DFT results

With HSE, we obtain for cubic perovskite AgZnF₃ a computed minimum vertical band gap of 4.521 eV.
Calculations on HfSe₂ (space group Pa-3, no. 205) with optPBE-vdW yield an enthalpy of formation of -1.07 eV/atom.